First-principles data

clean Co(0001), surface Co atom (bonded to 9 Co, and to Cl of the adsorbate; 0.1 Å above the adsorbate-free surface's top heavy atom; one of 7 alike) beside reacted Si2Cl6 (split into Cl3Si2 (on Co) and 3 × Cl (on Co)), θ = 1.19 nm⁻² | r²SCAN on r²SCAN+rVV10 geometries (remark: other products may be lower) | Bader charge on Co in the ground state: 0.20 e | Bader atomic charge q(Co) in the core-hole final state, hole charge counted: 0.05 e | ground-state spin moment on the cobalt atom: 1.93 Bohr magnetons | site-resolved Co spin moment after core-hole creation: 0.53 Bohr magnetons | spread of initial-state Co 2p3/2 binding-energy shifts over like sites (maximum minus minimum): 0.08 eV
F at the Σ3 (112)[1-10] symmetric tilt grain boundary in fcc Al, one solute atom per 0.78 nm² | RPBE (remark: only its sign in r2SCAN was checked against measurements) | ΔW$_{sep}$ per solute atom (Rice-Wang), solute at the most stable site of either fracture surface, negative for embrittlement: -1.44 eV
rhombohedral GaInZnO$_{4}$ (space group R3m), $\mathrm{Bi_{Zn}}$, atoms exchanged with reservoirs of the pure elements | HSE (remark: not checked against measurements) | midgap formation energy: 1.47 eV | most stable charge state with the Fermi level at midgap: 1 e | ΔE$_{f}$(q = +3) with the Fermi energy at the VBM: -2.06 eV | ΔE$_{f}$(q = +2) with the Fermi energy at the VBM: -1.17 eV | ΔE$_{f}$(q = +1) with the Fermi energy at the VBM: -0.05 eV
Si-I, ($\mathrm{C_{i}}$–$\mathrm{Sn_{Si}}$) defect complex, charge 0, atom: Si with 1 C at 1.79 Å, 3 Si at 2.32 to 2.64 Å and 1 Sn at 2.67 Å, 1.8 Å from the defect | PBEsol ΔSCF on r²SCAN geometries (remark: such values missed their lab check; one k-point can split like atoms by about 0.3 eV; the frozen core may make Si's shifts 10 to 20% too large) | Si 2p binding energy shift with respect to the pristine bulk: 0.18 eV
Zr_Mo–H_ad defect pair in a free-standing trigonal-prismatic (2H) MoS$_{2}$ monolayer | rev-vdW-DF2 (remark: the same atoms are lower as another defect; such values missed their lab check) | donor level (+1/0) above E$_{v}$: -0.23 eV | donor level (+1/0) below E$_{c}$: 1.95 eV | vacuum-aligned ε(+1/0): -6.39 eV | acceptor level (0/-1) above E$_{v}$: 0.64 eV | acceptor level (0/-1) below E$_{c}$: 1.09 eV | vacuum-aligned ε(0/-1): -5.52 eV
tetragonal (P42/nmc) HfO2, clamped to the polar phase's (011) plane at 0% biaxial strain, in its own lowest orientation | r²SCAN (remark: not checked against measurements) | minimum pseudocubic lattice parameter: 5.051 Å | intermediate-length cell edge in the pseudocubic setting: 5.051 Å | longest edge of the pseudocubic cell: 5.247 Å
monoclinic ZrO2 (space group P21/c), In on Zr's site, charge -1, no free-carrier scattering, 1e20 defects/cm³, averaged over directions | r²SCAN + T-matrix and Boltzmann transport (remark: this method missed its lab check on dopants that give free carriers; the defect's scattering is probably a little low; the host's anharmonic force constants fit less well than usual) | lattice thermal conductivity reduction at room temperature: 6.1 % | extra thermal resistivity at room temperature: 6.0 m K/kW
Hf$_{0.5}$Zr$_{0.5}$O$_{2}$:Ga (6.25 cat%) in the monoclinic P21/c phase with compensating V_O on 1.56% of sites, polar-phase (111) in-plane lattice, ε$_{∥}$ = +2%, this phase in its lowest-energy epitaxial orientation, single quasirandom Hf$_{15}$Zr$_{15}$Ga$_{2}$O$_{63}$ supercell | r²SCAN (remark: not checked against measurements) | mean static dielectric constant at fixed strain: 21.7 | clamped static out-of-plane κ for a long axis about 55° and a 2-fold axis about 55° to the film normal, the normal lying in the obtuse angle: 22.0 | mean high-frequency relative permittivity: 4.79 | lowest principal clamped static permittivity ε^S: 19.0 | middle eigenvalue of the static dielectric tensor at fixed strain: 20.9 | largest principal low-frequency dielectric constant, clamped (fixed strain): 25.3
C14 Os$_{2}$Hf, relaxed using the r2SCAN functional | LAK | average Fermi velocity: 2.89 ×10⁵ m/s
wurtzite ZnO with Mg on 33.3% of the cation sites, (0001) film at +2% biaxial strain, one quasi-random Zn32Mg16O48 cell, single domain | GGA-PBEsol (remark: not checked against measurements) | elastic modulus C11: 190 GPa | elastic modulus C12: 106 GPa | elastic modulus C13: 99 GPa | elastic modulus C33: 145 GPa | elastic modulus C44: 46 GPa
a free-standing (001) film of 2 cation layers cut from monoclinic (P21/c) Hf0.5Zr0.5O2, Hf and Zr in alternate planes, in-plane lattice relaxed, with areas as cut, bare | r²SCAN on r²SCAN+rVV10 geometries (remark: not checked against measurements; the film left that phase as it relaxed, and what it became depends on the search) | slab energy in excess of the bulk crystal divided by the total area of both surfaces: 0.852 J/m² | relative energy ΔE referenced to monoclinic P21/c bulk: 708.0 meV per cation | magnitude of the vacuum potential step across the slab: 0.00 eV
β-Si3N4(0001) with 6.0 NH2 and 6.0 NH per nm², band of the symmetric N-H stretch of weakly hydrogen-bonded NH2 bonded to Si (3 modes per cell) at the reacting site after the step N-H* + SiMe3(NMe2) → N-SiMe2(NMe2)* + CH4, 1.5 nm² cell | r²SCAN+rVV10 (remark: such values missed their lab check in r2SCAN+rVV10; the product may have lower forms; rough for a hydrogen-bonded group) | anharmonicity-corrected wavenumber (Morse model): 3326 cm^-1
a-SiO$_{2}$ slab with 4.1 surface OH per nm², reaction O-H* + HfCl4 → O-HfCl3* + HCl at a full inhibitor layer of trimethoxy(phenyl)silane (bound by SiPh(OMe)3 + H* → SiC8H11O2* + CH4O; 2.1 per nm²), less one molecule per cell,, surface cell area 1.45 nm², p = 10 Pa | transition-state theory on ωB97M-V//r²SCAN+rVV10 (remark: not checked against measurements; one patch of a glass that a learned potential made; the reference layer relaxed to a lower form; the slab has a lower form; with estimated vibrations) | log10 of the net rate per site in s⁻¹ at 150 °C, ignoring competing reactions: 4.1 | log10 of the net rate per site in s⁻¹ at 250 °C, ignoring competing reactions: 4.1 | log10 of the net rate per site in s⁻¹ at 350 °C, ignoring competing reactions: 4.1
the reaction Ru(CH2CHCH2)(CH2CCH2)* → Ru(CH2CHCH2)* + CH2CCH2* on Ru(0001) | r²SCAN+rVV10//rev-vdW-DF2 (remark: this method puts whole depositions too far uphill) | reaction energy at infinite separation of the adsorbed species: 0.26 eV
clean Mo(110), reaction Ru(EtCp)2 → C14H17Ru* + H* (by C-H scission; Ru(EtCp)2 = bis(ethylcyclopentadienyl)ruthenium) at a full inhibitor layer of acetylacetone (enol) (bound by Hacac → C5H7O2* + ½ H2; 3.3 per nm²), less one molecule per cell,, surface cell area 1.54 nm², p = 10 Pa | transition-state theory on optB88-vdW//r²SCAN+rVV10 (remark: not checked against measurements; an unconfirmed saddle; assumes that the H is carried off; with estimated vibrations) | log10 of the net rate per site in s⁻¹ at 150 °C, ignoring competing reactions: -7.7 | log10 of the net rate per site in s⁻¹ at 250 °C, ignoring competing reactions: -6.5 | log10 of the net rate per site in s⁻¹ at 350 °C, ignoring competing reactions: -5.7
gas-phase DEA reaction TaCl$_{4}$(OAc) + e⁻ → TaCl$_{3}$(OAc) + Cl⁻ | r²SCAN-D4//ωB97X-D3(BJ) (remark: not checked against measurements) | reaction threshold energy from thermochemistry at 0 K: 0.47 eV
gaseous BCl3(OMe2)⁺, doublet, cation of: trichloro(dimethyl ether)boron | ωB97X-D3(BJ) | shortest distance from the central boron atom to a ligand chlorine atom: 1.751 Å | maximum B–Cl distance (central atom to ligand): 1.867 Å | B–O interatomic distance: 1.512 Å | minimum bond angle θ(Cl–B–Cl): 85 degrees | largest chlorine–boron–chlorine bond angle: 118 degrees | smallest Cl–B–O bond angle: 109 degrees
a-InGaZnO (In:Ga:Zn = 3:1:1), H atom (neighbours Ga at 1.74 Å (which has 4 O), In at 1.91 Å (5 O); nearest O at 2.52 and 2.55 Å) at an O vacancy holding one H (charge +1; as H on metal; the missing O was bonded to 2 In and 1 Ga; nearest metals Ga at 1.6 Å, In at 2.2 Å, In at 2.6 Å, In at 3.2 Å and In at 3.6 Å) | HSE06 on r²SCAN geometries (remark: such values missed their lab check, which had only other elements; a learned potential made the glass) | ²H QCC (C_Q): 0.058 MHz | EFG asymmetry parameter η: 0.40
amorphous In-Ga oxide (In:Ga = 1:5), In atom (bonded to 6 O; 3.26 Å from the defect) at an O vacancy (charge +2; the missing O was bonded to 2 In and 2 Ga; nearest metals Ga at 2.0 Å, In at 2.4 Å, In at 3.0 Å, Ga at 3.1 Å and In at 3.3 Å) | r²SCAN (remark: not checked against measurements; a learned potential made the glass; includes a lasting rearrangement of the glass; without the cell's charged background, about 0.2 eV higher per unit of positive charge; with the core hole its sign may differ) | initial-state ΔBE(In 1s) vs. the In mean in the defect-free film: 0.08 eV | initial-state ΔBE(In 1s) vs. the same atom without the defect: 0.02 eV
isolated Rh adatom on Rh(111) with in-surface Ir at a concentration of 1/4 ML | r²SCAN+rVV10 (remark: not checked against measurements; the program warned about an electronic state; the slab's magnetism may be an artefact; the added element's arrangement is assumed) | hopping barrier along the easiest diffusion direction: 0.392 eV
clean Cu(111), RuO4 adsorbed on a full inhibitor layer of methanethiol (bound by MeSH → CH3S* + ½ H2; 6.1 per nm²), slab cell with a surface area of 1.48 nm² | transition-state theory on r²SCAN+rVV10 (remark: not checked against measurements; the adsorbed precursor is ionized, so this holds only at about one per cell; with estimated vibrations) | Arrhenius activation energy of molecular desorption at 250 °C: 0.84 eV | log10 of the prefactor of molecular desorption in s⁻¹ at 250 °C: 15.4 | log10 k$_{des}$ (k$_{des}$ in s⁻¹) for desorption of the intact molecule at 150 °C: 5.4 | log10 k$_{des}$ (k$_{des}$ in s⁻¹) for desorption of the intact molecule at 250 °C: 7.3 | log10 k$_{des}$ (k$_{des}$ in s⁻¹) for desorption of the intact molecule at 350 °C: 8.6
gas-phase dipolar dissociation e⁻ + CoI(CO)$_{2}$ → CoI(CO)⁻ + CO⁺ + e⁻ | CCSD(T)//ωB97X-D3(BJ) (remark: not checked against measurements) | reaction threshold energy from thermochemistry at 0 K: 12.93 eV
the gas-phase dissociation SiH(NH2)⁻ → SiH + NH2⁻ | ωB97M-V//ωB97X-D3(BJ) (remark: not checked against measurements; more diffuse functions might bind the anion more; the ion is at best metastable) | fragmentation energy at 0 K: 3.75 eV
α-Al$_{2}$O$_{3}$(0001), hydroxylated, 15.3 bridging OH groups/nm², reaction O-H* + HfI4 → O-HfI3* + HI (first ligand exchange), lateral cell area of 1.37 nm² | rev-vdW-DF2//r²SCAN+rVV10 (remark: r2SCAN+rVV10 missed its lab check on barriers; a lower path may exist; a more strongly bound state lies off this path) | activation barrier from the adsorbed state: 1.05 eV
cubic C (space group Fd$\bar{3}$m), $\mathrm{Cl_{C}}$, charge -2, spin 1/2, about Cs symmetry, nucleus: C with 4 C at 1.48 to 1.56 Å, 1.48 Å from the atom with the most spin, mean of 2 alike | HSE | principal ¹³C hyperfine coupling constant of smallest magnitude: -21.1 MHz | intermediate-magnitude principal value of the ¹³C hyperfine tensor: -23.1 MHz | principal ¹³C hyperfine coupling constant of largest magnitude: -24.0 MHz | core contribution to A$_{iso}$(¹³C): 3.08 MHz
gaseous CdS, name: cadmium monosulfide | binary-encounter-Bethe (BEB) theory on Hartree-Fock orbitals with an ωB97M-V threshold (remark: not checked against measurements) | total cross section for ionization by electron impact at 10 eV: 1.21 Å² | total cross section for ionization by electron impact at 12 eV: 2.74 Å² | total cross section for ionization by electron impact at 15 eV: 4.56 Å² | total cross section for ionization by electron impact at 20 eV: 6.50 Å² | total cross section for ionization by electron impact at 30 eV: 8.69 Å² | total cross section for ionization by electron impact at 50 eV: 9.93 Å²
a-InGaZnO (In:Ga:Zn = 5:1:6), O atom (bonded to 1 In and 3 Zn at 1.95 to 2.13 Å), pristine, quenched model 1 | HSE06 on r²SCAN geometries (remark: such values missed their lab check; a learned potential made the glass) | C_Q(¹⁷O): -3.14 MHz
a Si dangling bond (backed by three Si) near the interface of Al2O3 on Si(001), 0.9 Å into the Si from interface 1, the upper (001) face of Si against Al2O3, total charge 0, reaction: Si-H + HF → Si-F + H2 | r²SCAN+rVV10 (remark: one path at one site in one model; the bonds that change differ from those named; not checked against measurements) | initial-state energy relative to the isolated neutral passivated site and gas-phase HF: -0.51 eV | ΔE$_{TS}$ relative to a lone neutral passivated DB and HF gas: 1.28 eV | FS energy vs. lone neutral passivated center and HF(g): -0.54 eV | reaction energy ΔE$_{r}$ with non-interacting reactants and non-interacting products: -0.97 eV
substitutional P on Ti sites at the (113) twin boundary in C54 TiSi$_{2}$, 1.4 solute atoms per square nanometre, a-axis shortest, c-axis longest | LAK + Landauer transport (remark: the same calculation in r2SCAN missed its lab check on pure metals' clean boundaries; may not be converged) | added area-specific resistance vs. the undoped boundary: 0.5 fΩ m² | resistance-area product: 2.16 fΩ m² | mean electron reflection probability: 56.6 % | areal Landauer conductance: 0.2622 ×10¹⁵ S/m²